rev-vdW-DF2 predicts that Ti4SeS3Te4 in Cm (fixed Hf4SeS3Te4 cell) has a density of states within about 0.4 eV of the Fermi level of 0.473 states/eV per atom.

PBEsol predicts that LiAuMn in I4mm (120-degree spiral spin configuration) has a density of states within about 0.4 eV of the Fermi level of 0.575 states/eV per atom, a largest spin moment on one atom of 3.850 μB and an energy relative to the parallel start of 62.77 meV per Mn atom.

r²SCAN predicts that Cu3AgPb2S4Se2 in P1 has a density of states within about 0.4 eV of the Fermi level of 0.603 states/eV per atom.

PBEsol predicts that Nb2S5 in C2/m has a density of states within about 0.4 eV of the Fermi level of 0.327 states/eV per atom.